At the r2SCAN meta-GGA level, ScInAl<sub>2</sub>O<sub>6</sub> (R3, rhombohedral) shows a D<sub>calc</sub> of 5.16 g/cm3, a formation energy ΔE<sub>cp</sub> relative to the most competing phases of 61 meV atom⁻¹ and a cohesive energy per atom of 6.09 eV per atom.
At the r2SCAN meta-GGA level, L12 TiIr3 (Pm-3m) shows a D<sub>calc</sub> of 18.16 g/cm3, a formation energy ΔE<sub>cp</sub> relative to the most competing phases of -106 meV atom⁻¹, a cohesive energy per atom of 7.30 eV per atom and a Fermi-level density of states of 0.67 per eV per atom.
At the r2SCAN meta-GGA level, CuAl<sub>3</sub> (Pmm2, orthorhombic) (spin-unpolarized) shows a D<sub>calc</sub> of 4.08 g/cm3, a cohesive energy per atom of 3.66 eV per atom and a Fermi-level density of states of 0.363 per eV per atom.
According to SCAN, Sr<sub>4</sub>Bi<sub>2</sub>O (I4/mmm, tetragonal) has a D<sub>calc</sub> of 5.98 g/cm3.
According to r2SCAN meta-GGA, Sr<sub>2</sub>BeSi (R3m, rhombohedral) has a D<sub>calc</sub> of 2.95 g/cm3, a formation energy ΔE<sub>cp</sub> relative to the most competing phases of 88 meV atom⁻¹, a cohesive energy per atom of 3.28 eV per atom and a Fermi-level density of states of 0.26 per eV per atom.
According to r2SCAN meta-GGA, R-Nb2O5 (C2/m) has a D<sub>calc</sub> of 4.50 g/cm3, a formation energy ΔE<sub>cp</sub> relative to the most competing phases of 8 meV atom⁻¹ and a cohesive energy per atom of 6.75 eV per atom. As measured, Nb2O5 (phase not stated) has a density of 4.55 g/cm³ and a cohesive energy of 6.79 eV per atom.
According to r2SCAN meta-GGA, Fe<sub>2</sub>TaSi (Fm-3m, cubic) has a D<sub>calc</sub> of 10.76 g/cm3, a formation energy ΔE<sub>cp</sub> relative to the most competing phases of 105 meV atom⁻¹, a cohesive energy per atom of 5.77 eV per atom and a Fermi-level density of states of 0.26 per eV per atom.
At the r2SCAN meta-GGA level, Al2Te3 (P42/mnm) shows a D<sub>calc</sub> of 4.26 g/cm3, a formation energy ΔE<sub>cp</sub> relative to the most competing phases of 53 meV atom⁻¹ and a cohesive energy per atom of 3.31 eV per atom. Measurements on Al2Te3 (defect wurtzite) find a density of 4.5 g/cm³. Measurements on Al2Te3 (phase not stated) find a cohesive energy of 3.36 eV per atom (heats of formation).
According to r2SCAN meta-GGA, LiAlSnSiN<sub>4</sub> (P2<sub>1</sub>/c, monoclinic) has a D<sub>calc</sub> of 4.33 g/cm3, a formation energy ΔE<sub>cp</sub> relative to the most competing phases of 10 meV atom⁻¹ and a cohesive energy per atom of 5.00 eV per atom.
At the r2SCAN meta-GGA level, RbScF<sub>4</sub> (Ima2, orthorhombic) shows a D<sub>calc</sub> of 3.16 g/cm3, a formation energy ΔE<sub>cp</sub> relative to the most competing phases of 37 meV atom⁻¹ and a cohesive energy per atom of 5.25 eV per atom.
According to r2SCAN+rVV10, Cs2NaTaSe4 (Fddd) has a D<sub>calc</sub> of 4.36 g/cm3, a formation energy ΔE<sub>cp</sub> relative to the most competing phases of 27 meV atom⁻¹ and a cohesive energy per atom of 4.03 eV per atom.
According to r2SCAN meta-GGA, CeHfO4 (Fd-3m) has a D<sub>calc</sub> of 8.79 g/cm3, a formation energy ΔE<sub>cp</sub> relative to the most competing phases of 88 meV atom⁻¹ and a cohesive energy per atom of 7.29 eV per atom.
At the r2SCAN meta-GGA level, ZrPtGa (P-62c) shows a D<sub>calc</sub> of 11.23 g/cm3, a formation energy ΔE<sub>cp</sub> relative to the most competing phases of -86 meV atom⁻¹, a cohesive energy per atom of 5.82 eV per atom and a Fermi-level density of states of 0.36 per eV per atom.
At the r2SCAN meta-GGA level, calcite-type InBO<sub>3</sub> (R-3c, rhombohedral) shows a D<sub>calc</sub> of 5.49 g/cm3, a formation energy ΔE<sub>cp</sub> relative to the most competing phases of -90 meV atom⁻¹ and a cohesive energy per atom of 5.71 eV per atom.
At the r2SCAN meta-GGA level, ZrTaS (P4/nmm, tetragonal) shows a D<sub>calc</sub> of 9.15 g/cm3, a formation energy ΔE<sub>cp</sub> relative to the most competing phases of 117 meV atom⁻¹, a cohesive energy per atom of 6.66 eV per atom and a Fermi-level density of states of 0.42 per eV per atom.
At the r2SCAN meta-GGA level, LaYbYHfSe6 (R3) shows a D<sub>calc</sub> of 6.14 g/cm3, a formation energy ΔE<sub>cp</sub> relative to the most competing phases of 84 meV atom⁻¹ and a cohesive energy per atom of 5.14 eV per atom.